Computed values

diamond cubic elemental silicon, substitutional Pd (Pd$_{Si}$), charge -1, spin 1/2, about C1 symmetry, nucleus: Si with 3 Si at 2.34 to 2.38 Å and 1 Pd at 2.36 Å, 2.36 Å from the atom with the most spin by r2SCAN on HSE06 geometries (remark: not the lowest state that a search found; the ground state is unsure) => N↑ − N↓ in the atom's Voronoi cell 0.152 electrons